Relaxed structures from a DFT study of these cases, among others:
- the reaction HF(g) → HF(surface, split or whole) on AlN(0001), with three F for every four top Al atoms, after adsorbing 1.0 HF per nm²
- the removal of one surface atom as AlF3(g) on AlN(0001), with three F for every four top Al atoms, after adsorbing 1.0 HF per nm²
- the reaction HF(g) → HF(surface, split or whole) on AlN(0001), with three F for every four top Al atoms, after adsorbing 2.0 HF per nm²
- the removal of one surface atom as AlF3(g) on AlN(0001), with three F for every four top Al atoms, after adsorbing 2.0 HF per nm²
- the reaction HF(g) → HF(surface, split or whole) on AlN(0001), with three F for every four top Al atoms, after adsorbing 4.0 HF per nm²
- the removal of one surface atom as AlF3(g) on AlN(0001), with three F for every four top Al atoms, after adsorbing 4.0 HF per nm²
- the removal of one surface atom as NH3(g) on AlN(0001), with three F for every four top Al atoms, after adsorbing 4.0 HF per nm²
- the reaction HF(g) → HF(surface, split or whole) on AlN(0001), with three F for every four top Al atoms, after adsorbing 6.0 HF per nm²

They can include metastable forms and reference structures, such as a clean host or a free molecule. Learned potentials proposed many of the starting structures, and made any amorphous part.

The starting surface (Al48F9H9N48), relaxed in r2SCAN+rVV10 with the first 57 atoms held:
114
Lattice="10.7517 0 0 -5.3759 9.3113 0 0 0 30" pbc="T T F"
H 1.787 0.009 2
H -0.885 1.552 2
H 1.787 3.095 2
H 7.163 3.113 2
H 4.49 4.656 2
H 1.787 6.216 2
H 7.163 6.198 2
H -0.885 7.759 2
H 1.787 9.302 2
N 7.169 0.002 3.022
N 4.48 1.552 3.022
N 9.854 1.552 3.023
N 1.793 3.105 3.023
N 7.169 3.102 3.022
N -0.896 4.656 3.022
N 4.478 4.656 3.023
N -3.583 6.209 3.022
N 1.793 6.206 3.023
N -0.898 7.759 3.023
N 4.48 7.759 3.022
N -3.583 9.309 3.023
Al 3.621 0.064 3.586
Al 0.896 1.552 3.617
Al 6.198 1.552 3.586
Al 3.621 3.04 3.586
Al -1.755 3.167 3.586
Al 0.823 4.656 3.586
Al 6.272 4.656 3.617
Al -1.755 6.144 3.586
Al 3.621 6.271 3.586
Al 0.896 7.759 3.617
Al 6.198 7.759 3.586
Al 3.621 9.248 3.586
N 3.584 0 5.481
N 8.96 0 5.481
N 0.896 1.552 5.481
N 6.272 1.552 5.481
N -1.792 3.104 5.481
N 3.584 3.104 5.481
N 0.896 4.656 5.481
N 6.272 4.656 5.481
N -1.792 6.207 5.481
N 3.584 6.207 5.481
N -4.48 7.759 5.481
N 0.896 7.759 5.481
Al 1.792 0 6.069
Al 7.168 0 6.069
Al -0.896 1.552 6.069
Al 4.48 1.552 6.069
Al 1.792 3.104 6.069
Al 7.168 3.104 6.069
Al -0.896 4.656 6.069
Al 4.48 4.656 6.069
Al -3.584 6.207 6.069
Al 1.792 6.207 6.069
Al -0.896 7.759 6.069
Al 4.48 7.759 6.069
N 4.51 1.563 7.924
N 1.785 3.069 7.924
N -0.921 4.635 7.925
N 4.458 4.676 7.924
N -3.59 6.237 7.923
N -0.862 7.748 7.923
N 1.792 0.002 7.961
N -0.892 1.555 8.005
N 7.165 3.108 7.961
N 1.79 6.208 7.961
N 4.481 7.757 8.006
N 1.788 9.309 8.004
Al 3.617 0 8.478
Al 3.584 3.104 8.489
Al 0.879 4.626 8.48
Al 6.256 4.685 8.486
Al -1.792 6.207 8.488
Al 8.96 0 8.64
Al 0.909 1.54 8.636
Al 6.275 1.568 8.627
Al 8.943 3.11 8.629
Al 3.568 6.202 8.628
Al 0.9 7.742 8.634
Al -4.467 7.771 8.628
N 3.707 -0.001 10.294
N 3.585 3.105 10.328
N 0.833 4.547 10.297
N 6.211 4.764 10.301
N -1.791 6.209 10.326
N 8.96 0.001 10.547
N 0.963 1.531 10.574
N 6.256 1.618 10.567
N 8.906 3.151 10.571
N 3.533 6.16 10.569
N 0.881 7.692 10.573
N -4.414 7.779 10.568
Al 4.397 1.58 11.003
Al 1.859 3.161 11.008
Al 4.496 4.57 11.008
Al -0.883 4.742 11.007
Al -3.515 6.153 11.009
Al -0.978 7.73 11.005
Al 7.144 0 11.145
Al -0.885 1.574 11.147
Al 7.045 3.305 11.125
Al 1.673 6.001 11.127
Al 4.493 7.738 11.142
Al -3.346 9.308 11.126
F 3.135 1.359 12.319
F 5.334 3.577 12.318
F 2.302 4.375 12.319
F 7.682 4.955 12.324
F -0.05 5.731 12.317
F -2.256 7.958 12.315
F 6.945 0.006 12.803
F -0.787 1.749 12.805
F 4.593 7.566 12.801

The surface at one coverage (Al48F10H10N48), relaxed in r2SCAN+rVV10 with the first 57 atoms held:
116
Lattice="10.7517 0 0 -5.3759 9.3113 0 0 0 30" pbc="T T F"
H 1.787 0.009 2
H -0.885 1.552 2
H 1.787 3.095 2
H 7.163 3.113 2
H 4.49 4.656 2
H 1.787 6.216 2
H 7.163 6.198 2
H -0.885 7.759 2
H 1.787 9.302 2
N 7.169 0.002 3.022
N 4.48 1.552 3.022
N 9.854 1.552 3.023
N 1.793 3.105 3.023
N 7.169 3.102 3.022
N -0.896 4.656 3.022
N 4.478 4.656 3.023
N -3.583 6.209 3.022
N 1.793 6.206 3.023
N -0.898 7.759 3.023
N 4.48 7.759 3.022
N -3.583 9.309 3.023
Al 3.621 0.064 3.586
Al 0.896 1.552 3.617
Al 6.198 1.552 3.586
Al 3.621 3.04 3.586
Al -1.755 3.167 3.586
Al 0.823 4.656 3.586
Al 6.272 4.656 3.617
Al -1.755 6.144 3.586
Al 3.621 6.271 3.586
Al 0.896 7.759 3.617
Al 6.198 7.759 3.586
Al 3.621 9.248 3.586
N 3.584 0 5.481
N 8.96 0 5.481
N 0.896 1.552 5.481
N 6.272 1.552 5.481
N -1.792 3.104 5.481
N 3.584 3.104 5.481
N 0.896 4.656 5.481
N 6.272 4.656 5.481
N -1.792 6.207 5.481
N 3.584 6.207 5.481
N -4.48 7.759 5.481
N 0.896 7.759 5.481
Al 1.792 0 6.069
Al 7.168 0 6.069
Al -0.896 1.552 6.069
Al 4.48 1.552 6.069
Al 1.792 3.104 6.069
Al 7.168 3.104 6.069
Al -0.896 4.656 6.069
Al 4.48 4.656 6.069
Al -3.584 6.207 6.069
Al 1.792 6.207 6.069
Al -0.896 7.759 6.069
Al 4.48 7.759 6.069
N -0.886 4.653 7.938
N 4.453 4.654 7.928
N 7.143 6.21 7.918
N -0.883 7.762 7.922
N 7.159 0.007 7.976
N -0.875 1.55 7.977
N 4.503 1.568 7.953
N 1.782 3.083 7.968
N 7.193 3.109 7.955
N 1.77 6.218 7.955
N 4.475 7.763 7.962
N -3.578 9.292 7.971
Al 3.619 0.001 8.541
Al 6.247 4.656 8.495
Al -1.803 6.215 8.479
Al 8.954 0.007 8.586
Al 0.916 1.522 8.629
Al 6.289 1.576 8.608
Al -1.758 3.115 8.587
Al 3.576 3.098 8.578
Al 0.898 4.651 8.58
Al 3.56 6.206 8.55
Al 6.262 7.74 8.582
Al 0.877 7.768 8.613
N 6.202 4.662 10.326
N -1.861 6.218 10.295
N 3.681 0 10.387
N 3.534 6.206 10.419
N 8.956 0.006 10.468
N 6.332 1.652 10.534
N 3.573 3.1 10.455
N -1.713 3.153 10.502
N 0.897 4.649 10.47
N 6.247 7.686 10.524
N 0.844 7.774 10.516
N 0.963 1.444 10.553
Al 7.234 3.268 10.984
Al 4.454 4.659 11.012
Al 7.193 6.087 11.004
Al 4.432 7.741 11.013
Al -3.433 9.159 11.024
Al 7.157 0.029 11.117
Al -0.867 1.538 11.118
Al 4.497 1.567 11.072
Al 1.8 3.081 11.113
Al -0.889 4.811 11.058
Al 1.752 6.216 11.07
Al -0.994 7.666 11.127
F 7.762 4.758 12.249
F -0.457 6.109 12.314
F -2.554 7.967 12.287
F 4.327 1.389 12.716
F 4.724 4.789 12.654
F 4.178 7.582 12.743
F 9.79 1.572 12.773
F 1.699 3.24 12.76
F 2.205 6.398 12.803
F 1.747 9.256 12.774
H 3.148 6.94 12.932

The surface at one coverage (Al48F11H11N48), relaxed in r2SCAN+rVV10 with the first 57 atoms held:
118
Lattice="10.7517 0 0 -5.3759 9.3113 0 0 0 30" pbc="T T F"
H 1.787 0.009 2
H -0.885 1.552 2
H 1.787 3.095 2
H 7.163 3.113 2
H 4.49 4.656 2
H 1.787 6.216 2
H 7.163 6.198 2
H -0.885 7.759 2
H 1.787 9.302 2
N 7.169 0.002 3.022
N 4.48 1.552 3.022
N 9.854 1.552 3.023
N 1.793 3.105 3.023
N 7.169 3.102 3.022
N -0.896 4.656 3.022
N 4.478 4.656 3.023
N -3.583 6.209 3.022
N 1.793 6.206 3.023
N -0.898 7.759 3.023
N 4.48 7.759 3.022
N -3.583 9.309 3.023
Al 3.621 0.064 3.586
Al 0.896 1.552 3.617
Al 6.198 1.552 3.586
Al 3.621 3.04 3.586
Al -1.755 3.167 3.586
Al 0.823 4.656 3.586
Al 6.272 4.656 3.617
Al -1.755 6.144 3.586
Al 3.621 6.271 3.586
Al 0.896 7.759 3.617
Al 6.198 7.759 3.586
Al 3.621 9.248 3.586
N 3.584 0 5.481
N 8.96 0 5.481
N 0.896 1.552 5.481
N 6.272 1.552 5.481
N -1.792 3.104 5.481
N 3.584 3.104 5.481
N 0.896 4.656 5.481
N 6.272 4.656 5.481
N -1.792 6.207 5.481
N 3.584 6.207 5.481
N -4.48 7.759 5.481
N 0.896 7.759 5.481
Al 1.792 0 6.069
Al 7.168 0 6.069
Al -0.896 1.552 6.069
Al 4.48 1.552 6.069
Al 1.792 3.104 6.069
Al 7.168 3.104 6.069
Al -0.896 4.656 6.069
Al 4.48 4.656 6.069
Al -3.584 6.207 6.069
Al 1.792 6.207 6.069
Al -0.896 7.759 6.069
Al 4.48 7.759 6.069
N -0.879 1.542 7.922
N 7.149 3.102 7.942
N -0.898 4.661 7.901
N 1.806 6.196 7.936
N 7.142 6.195 7.932
N -0.869 7.784 7.928
N 7.194 0.029 7.952
N 4.453 1.553 8.006
N 1.784 3.098 7.957
N 4.468 4.645 8.005
N 4.474 7.766 7.985
N -3.571 9.3 7.978
Al 0.897 1.542 8.444
Al -1.798 6.226 8.449
Al -1.789 3.102 8.472
Al 0.878 4.662 8.544
Al 0.943 7.768 8.518
Al 8.982 0.024 8.623
Al 6.258 1.554 8.601
Al 6.27 4.645 8.61
Al 3.575 6.213 8.64
Al 6.271 7.741 8.606
Al -1.78 9.288 8.643
Al 3.548 3.103 8.668
F 0.822 1.554 10.208
N -1.766 3.128 10.285
N -1.786 6.262 10.262
N 1.023 7.774 10.35
N 0.78 4.689 10.392
N 9.04 0.095 10.535
N 6.253 1.557 10.495
N 6.307 4.603 10.521
N 6.287 7.663 10.471
N 3.46 3.096 10.607
N 3.556 6.224 10.551
N -1.704 9.193 10.574
Al -1.028 4.716 10.886
Al -0.708 7.606 10.961
Al 7.198 -0.001 11.094
Al 7.267 3.049 11.052
Al -3.454 6.107 11.098
Al 4.508 7.785 11.122
Al 4.455 1.531 11.169
Al 4.491 4.668 11.175
Al 1.708 6.184 11.151
Al 9.655 1.732 11.29
Al 1.733 3.448 11.391
Al -3.297 8.729 11.441
F -2.261 4.752 12.25
F -0.004 6.542 12.269
F 8.161 2.086 12.379
N 0.275 2.592 12.425
F -2.905 7.271 12.444
F 2.128 4.875 12.471
F 1.71 0.515 12.623
F 1.725 8.872 12.704
F 4.507 1.525 12.828
F 4.842 4.677 12.805
F 4.697 7.928 12.773
H 0.694 1.867 13.015
H -0.15 3.239 13.093

The surface at one coverage (Al48F13H13N48), relaxed in r2SCAN+rVV10 with the first 57 atoms held:
122
Lattice="10.7517 0 0 -5.3759 9.3113 0 0 0 30" pbc="T T F"
H 1.787 0.009 2
H -0.885 1.552 2
H 1.787 3.095 2
H 7.163 3.113 2
H 4.49 4.656 2
H 1.787 6.216 2
H 7.163 6.198 2
H -0.885 7.759 2
H 1.787 9.302 2
N 7.169 0.002 3.022
N 4.48 1.552 3.022
N 9.854 1.552 3.023
N 1.793 3.105 3.023
N 7.169 3.102 3.022
N -0.896 4.656 3.022
N 4.478 4.656 3.023
N -3.583 6.209 3.022
N 1.793 6.206 3.023
N -0.898 7.759 3.023
N 4.48 7.759 3.022
N -3.583 9.309 3.023
Al 3.621 0.064 3.586
Al 0.896 1.552 3.617
Al 6.198 1.552 3.586
Al 3.621 3.04 3.586
Al -1.755 3.167 3.586
Al 0.823 4.656 3.586
Al 6.272 4.656 3.617
Al -1.755 6.144 3.586
Al 3.621 6.271 3.586
Al 0.896 7.759 3.617
Al 6.198 7.759 3.586
Al 3.621 9.248 3.586
N 3.584 0 5.481
N 8.96 0 5.481
N 0.896 1.552 5.481
N 6.272 1.552 5.481
N -1.792 3.104 5.481
N 3.584 3.104 5.481
N 0.896 4.656 5.481
N 6.272 4.656 5.481
N -1.792 6.207 5.481
N 3.584 6.207 5.481
N -4.48 7.759 5.481
N 0.896 7.759 5.481
Al 1.792 0 6.069
Al 7.168 0 6.069
Al -0.896 1.552 6.069
Al 4.48 1.552 6.069
Al 1.792 3.104 6.069
Al 7.168 3.104 6.069
Al -0.896 4.656 6.069
Al 4.48 4.656 6.069
Al -3.584 6.207 6.069
Al 1.792 6.207 6.069
Al -0.896 7.759 6.069
Al 4.48 7.759 6.069
N 1.786 3.104 7.948
N 4.483 4.64 7.931
N -0.893 4.667 7.94
N -3.573 6.195 7.931
N 1.78 6.215 7.947
N 1.784 0.005 7.952
N 7.183 0 7.969
N 4.484 1.541 7.963
N 9.843 1.561 7.961
N 7.17 3.097 7.962
N -0.896 7.771 7.961
N 4.476 7.76 7.954
Al -1.796 3.126 8.45
Al 3.585 6.187 8.527
Al 6.279 7.733 8.545
Al 3.572 0.003 8.594
Al 8.974 0 8.618
Al 6.277 1.548 8.587
Al 0.883 1.559 8.564
Al 3.589 3.098 8.563
Al 0.895 4.66 8.558
Al 6.276 4.655 8.628
Al -1.799 6.218 8.576
Al 0.894 7.772 8.585
F -1.648 3.333 10.227
N 0.896 1.57 10.414
N 3.574 3.097 10.443
N 0.882 4.662 10.449
N 6.222 4.723 10.431
N -1.792 6.209 10.45
N 3.544 6.156 10.395
N 6.277 7.733 10.408
N 3.538 0 10.51
N 6.244 1.454 10.481
N 0.894 7.768 10.468
N 3.647 9.258 10.522
H 6.648 2.333 10.836
Al 1.784 3.102 11.022
Al 4.521 4.623 10.97
Al 1.78 6.216 10.973
Al 4.502 7.639 10.976
Al -3.642 9.28 10.997
Al 4.444 1.555 11.127
Al -0.868 4.751 11.123
Al 7.154 6.145 11.078
Al -0.91 7.759 11.111
Al 1.839 9.282 11.16
Al -0.603 1.132 11.454
F 0.594 0.142 12.435
F 9.365 2.159 12.465
F 1.73 3.024 12.701
F 2.025 6.221 12.74
F 7.058 6.372 12.727
F 4.287 7.354 12.704
F 4.428 1.705 12.778
F -0.831 4.731 12.762
F 4.333 4.836 12.754
F -0.87 7.791 12.762
F 1.962 9.151 12.807
Al 3.505 6.065 13.769
H 2.213 3.895 14.144
N 2.577 4.633 14.758
F 3.998 6.815 15.149
H 1.786 5.005 15.279
H 3.19 4.199 15.442

The surface at one coverage (Al48F13H13N48), relaxed in r2SCAN+rVV10 with the first 57 atoms held:
122
Lattice="10.7517 0 0 -5.3759 9.3113 0 0 0 30" pbc="T T F"
H 1.787 0.009 2
H -0.885 1.552 2
H 1.787 3.095 2
H 7.163 3.113 2
H 4.49 4.656 2
H 1.787 6.216 2
H 7.163 6.198 2
H -0.885 7.759 2
H 1.787 9.302 2
N 7.169 0.002 3.022
N 4.48 1.552 3.022
N 9.854 1.552 3.023
N 1.793 3.105 3.023
N 7.169 3.102 3.022
N -0.896 4.656 3.022
N 4.478 4.656 3.023
N -3.583 6.209 3.022
N 1.793 6.206 3.023
N -0.898 7.759 3.023
N 4.48 7.759 3.022
N -3.583 9.309 3.023
Al 3.621 0.064 3.586
Al 0.896 1.552 3.617
Al 6.198 1.552 3.586
Al 3.621 3.04 3.586
Al -1.755 3.167 3.586
Al 0.823 4.656 3.586
Al 6.272 4.656 3.617
Al -1.755 6.144 3.586
Al 3.621 6.271 3.586
Al 0.896 7.759 3.617
Al 6.198 7.759 3.586
Al 3.621 9.248 3.586
N 3.584 0 5.481
N 8.96 0 5.481
N 0.896 1.552 5.481
N 6.272 1.552 5.481
N -1.792 3.104 5.481
N 3.584 3.104 5.481
N 0.896 4.656 5.481
N 6.272 4.656 5.481
N -1.792 6.207 5.481
N 3.584 6.207 5.481
N -4.48 7.759 5.481
N 0.896 7.759 5.481
Al 1.792 0 6.069
Al 7.168 0 6.069
Al -0.896 1.552 6.069
Al 4.48 1.552 6.069
Al 1.792 3.104 6.069
Al 7.168 3.104 6.069
Al -0.896 4.656 6.069
Al 4.48 4.656 6.069
Al -3.584 6.207 6.069
Al 1.792 6.207 6.069
Al -0.896 7.759 6.069
Al 4.48 7.759 6.069
N 9.865 1.533 7.926
N 4.474 1.567 7.937
N 7.154 3.104 7.941
N 4.491 4.654 7.941
N 1.805 9.31 7.949
N 1.777 0.012 7.95
N 1.779 3.109 7.963
N -0.9 4.64 7.967
N -3.571 6.202 7.96
N 1.79 6.203 7.961
N -0.9 7.756 7.969
N 4.489 7.775 7.958
Al 8.943 3.07 8.384
Al 3.611 6.21 8.535
Al 3.571 0.034 8.551
Al 8.96 0.008 8.602
Al 6.258 1.548 8.636
Al 0.887 1.56 8.592
Al 3.582 3.107 8.583
Al 0.889 4.651 8.603
Al 6.276 4.65 8.567
Al -1.786 6.189 8.603
Al -4.467 7.759 8.583
Al 0.903 7.772 8.553
F 8.958 2.804 10.111
N 3.522 0.044 10.416
N 6.203 1.446 10.443
N 6.26 4.72 10.446
N 3.647 6.226 10.4
N 0.901 7.732 10.443
N 8.961 0.045 10.52
N 0.839 1.594 10.477
N 3.566 3.126 10.458
N 0.921 4.696 10.504
N -1.741 6.204 10.508
N -4.457 7.748 10.464
H 6.666 3.844 10.799
Al 1.898 6.227 10.918
Al -0.923 7.86 10.911
Al 7.132 0.032 11.025
Al 1.769 0.023 11.07
Al 4.503 1.584 11.093
Al 1.803 3.108 11.114
Al 4.472 4.653 11.095
Al -3.553 6.216 11.135
Al 4.51 7.765 11.069
Al -0.885 1.586 11.211
Al -0.665 4.988 11.458
F -1.133 3.484 12.146
F 1.693 0.026 12.732
F 4.423 1.548 12.749
F 4.425 4.747 12.739
F 2.022 6.497 12.672
F 4.467 7.803 12.743
F -0.737 8.104 12.664
F 1.566 3.131 12.768
F -3.314 6.068 12.77
F 1.606 8.936 12.787
F -0.218 5.825 12.938
N 10.001 1.201 13.123
H 10.079 0.194 13.315
Al 0.714 7.431 13.431
H 0.112 1.641 13.454
H 9.24 1.572 13.688
F 0.759 7.485 15.049

The surface at one coverage (Al48F13H13N48), relaxed in r2SCAN+rVV10 with the first 57 atoms held:
122
Lattice="10.7517 0 0 -5.3759 9.3113 0 0 0 30" pbc="T T F"
H 1.787 0.009 2
H -0.885 1.552 2
H 1.787 3.095 2
H 7.163 3.113 2
H 4.49 4.656 2
H 1.787 6.216 2
H 7.163 6.198 2
H -0.885 7.759 2
H 1.787 9.302 2
N 7.169 0.002 3.022
N 4.48 1.552 3.022
N 9.854 1.552 3.023
N 1.793 3.105 3.023
N 7.169 3.102 3.022
N -0.896 4.656 3.022
N 4.478 4.656 3.023
N -3.583 6.209 3.022
N 1.793 6.206 3.023
N -0.898 7.759 3.023
N 4.48 7.759 3.022
N -3.583 9.309 3.023
Al 3.621 0.064 3.586
Al 0.896 1.552 3.617
Al 6.198 1.552 3.586
Al 3.621 3.04 3.586
Al -1.755 3.167 3.586
Al 0.823 4.656 3.586
Al 6.272 4.656 3.617
Al -1.755 6.144 3.586
Al 3.621 6.271 3.586
Al 0.896 7.759 3.617
Al 6.198 7.759 3.586
Al 3.621 9.248 3.586
N 3.584 0 5.481
N 8.96 0 5.481
N 0.896 1.552 5.481
N 6.272 1.552 5.481
N -1.792 3.104 5.481
N 3.584 3.104 5.481
N 0.896 4.656 5.481
N 6.272 4.656 5.481
N -1.792 6.207 5.481
N 3.584 6.207 5.481
N -4.48 7.759 5.481
N 0.896 7.759 5.481
Al 1.792 0 6.069
Al 7.168 0 6.069
Al -0.896 1.552 6.069
Al 4.48 1.552 6.069
Al 1.792 3.104 6.069
Al 7.168 3.104 6.069
Al -0.896 4.656 6.069
Al 4.48 4.656 6.069
Al -3.584 6.207 6.069
Al 1.792 6.207 6.069
Al -0.896 7.759 6.069
Al 4.48 7.759 6.069
N 4.481 1.56 7.939
N 4.479 4.668 7.947
N 1.784 6.198 7.948
N 7.155 6.204 7.95
N 1.805 9.306 7.934
N -0.89 1.545 7.952
N 1.773 3.096 7.95
N 7.176 3.122 7.952
N -0.885 4.647 7.966
N -0.894 7.756 7.955
N 4.482 7.762 7.965
N -3.586 9.309 7.963
Al 3.592 0.011 8.542
Al -1.787 3.103 8.452
Al 3.569 3.118 8.54
Al -1.8 6.188 8.519
Al 0.902 1.554 8.581
Al 6.289 1.554 8.585
Al 6.259 4.654 8.576
Al 3.564 6.213 8.592
Al 0.919 7.752 8.554
Al 6.267 7.754 8.587
Al 3.579 9.307 8.575
Al 0.91 4.651 8.693
F -1.673 2.934 10.219
N 6.261 1.484 10.389
N 3.592 3.093 10.398
N -1.849 6.242 10.393
N 0.916 7.746 10.427
N 8.947 0.028 10.475
N 0.886 1.524 10.483
N 1.042 4.63 10.534
N 6.206 4.724 10.469
N 3.58 6.251 10.471
N -4.471 7.763 10.494
N -1.786 9.309 10.45
H 6.619 3.845 10.808
H -1.297 5.454 10.759
Al 4.555 1.597 10.88
Al -0.87 7.745 10.895
Al 7.132 0.042 10.99
Al -3.565 9.299 11.022
Al 9.862 1.534 11.076
Al 1.822 3.083 11.083
Al 4.397 4.665 11.07
Al 1.775 6.195 11.138
Al 7.156 6.204 11.138
Al 4.468 7.773 11.086
F 4.468 1.73 12.644
F -1.094 1.967 12.649
F -0.801 7.481 12.633
F 4.21 4.625 12.727
F 2.157 0.065 12.792
F 2.143 2.548 12.754
F -3.442 6.231 12.783
F 4.385 7.886 12.751
F 1.37 9.232 12.766
N 1.644 6.568 13.04
H 2.586 6.76 13.397
H 1.393 5.713 13.54
Al 3.198 1.179 13.743
Al 0.489 8.027 13.774
F -0.935 9.25 14.185
F 2.721 1.723 15.197
F 0.84 7.818 15.361

The surface at one coverage (Al48F15H15N48), relaxed in r2SCAN+rVV10 with the first 57 atoms held:
126
Lattice="10.7517 0 0 -5.3759 9.3113 0 0 0 30" pbc="T T F"
H 1.787 0.009 2
H -0.885 1.552 2
H 1.787 3.095 2
H 7.163 3.113 2
H 4.49 4.656 2
H 1.787 6.216 2
H 7.163 6.198 2
H -0.885 7.759 2
H 1.787 9.302 2
N 7.169 0.002 3.022
N 4.48 1.552 3.022
N 9.854 1.552 3.023
N 1.793 3.105 3.023
N 7.169 3.102 3.022
N -0.896 4.656 3.022
N 4.478 4.656 3.023
N -3.583 6.209 3.022
N 1.793 6.206 3.023
N -0.898 7.759 3.023
N 4.48 7.759 3.022
N -3.583 9.309 3.023
Al 3.621 0.064 3.586
Al 0.896 1.552 3.617
Al 6.198 1.552 3.586
Al 3.621 3.04 3.586
Al -1.755 3.167 3.586
Al 0.823 4.656 3.586
Al 6.272 4.656 3.617
Al -1.755 6.144 3.586
Al 3.621 6.271 3.586
Al 0.896 7.759 3.617
Al 6.198 7.759 3.586
Al 3.621 9.248 3.586
N 3.584 0 5.481
N 8.96 0 5.481
N 0.896 1.552 5.481
N 6.272 1.552 5.481
N -1.792 3.104 5.481
N 3.584 3.104 5.481
N 0.896 4.656 5.481
N 6.272 4.656 5.481
N -1.792 6.207 5.481
N 3.584 6.207 5.481
N -4.48 7.759 5.481
N 0.896 7.759 5.481
Al 1.792 0 6.069
Al 7.168 0 6.069
Al -0.896 1.552 6.069
Al 4.48 1.552 6.069
Al 1.792 3.104 6.069
Al 7.168 3.104 6.069
Al -0.896 4.656 6.069
Al 4.48 4.656 6.069
Al -3.584 6.207 6.069
Al 1.792 6.207 6.069
Al -0.896 7.759 6.069
Al 4.48 7.759 6.069
N 1.783 0.005 7.935
N 1.793 3.113 7.943
N 4.489 4.64 7.919
N 1.776 6.209 7.926
N 7.151 6.213 7.924
N 4.473 7.763 7.93
N 7.168 0.007 7.99
N -0.891 1.546 7.95
N 4.5 1.549 7.985
N 7.173 3.112 7.989
N -0.9 4.65 7.984
N -0.887 7.748 7.959
Al -1.786 3.092 8.468
Al -1.83 6.207 8.541
Al 3.575 6.189 8.529
Al -1.805 9.299 8.521
Al 0.913 1.564 8.551
Al 3.586 3.121 8.575
Al 0.915 4.672 8.597
Al 6.253 4.683 8.571
Al 0.919 7.738 8.614
Al 6.252 7.757 8.563
Al 3.594 9.289 8.582
Al 6.296 1.565 8.681
F 9.086 2.874 10.271
N 3.58 6.139 10.322
N 0.903 1.569 10.419
N 3.583 3.068 10.449
N 6.221 4.764 10.433
N -1.937 6.298 10.41
N 6.22 7.79 10.419
N -1.859 9.259 10.41
N 1.029 4.651 10.464
N 0.901 7.708 10.506
N 3.623 9.3 10.483
N 6.242 1.487 10.588
H 6.752 3.946 10.728
H -1.57 5.419 10.778
Al 4.385 1.481 10.884
H 0.113 4.607 10.91
Al -0.896 7.764 10.943
Al -0.814 1.459 11.044
Al -3.643 9.293 11.018
Al 1.838 3.09 11.116
Al 4.42 7.583 11.091
Al 1.852 9.19 11.11
Al 4.414 4.658 11.237
Al 6.999 6.278 11.249
Al 1.933 6.157 11.357
F 5.316 6.437 12.311
F 2.932 7.618 12.297
Al 6.29 2.138 12.432
F -1.049 4.42 12.43
F 3.017 4.954 12.395
F 5.282 3.64 12.54
F 4.671 1.334 12.66
F -1.087 7.641 12.691
F -3.82 9.22 12.687
F 7.064 0.495 12.792
F 1.655 2.8 12.765
F -2.924 6.038 12.815
F 0.729 6.098 12.767
N -0.797 1.665 12.951
F 7.58 2.929 13.135
H 0.118 2.075 13.198
H 9.209 2.29 13.279
Al -1.064 5.906 13.274
H 9.875 0.788 13.46
F -1.074 5.863 14.907
